Simulation summary

tetragonal SrZrO₃ [I4/mcm, #140], pressure: 3 GPa by HSE => electron band mass 0.64 m_e
SbAlCl₆ [C2/m, #12] by HSE06+D3 (remark: doubtful) => electron band mass 5.43 m_e
BaSrHf₂O₆ [Fm3̄m, #225] by HSE => electron band mass 0.46 m_e
C4H8N2O2Se [P-1], +0.5% biaxial strain in the (010) plane by PBEsol+D3(BJ) (remark: doubtful) => electron band mass 4.06 m_e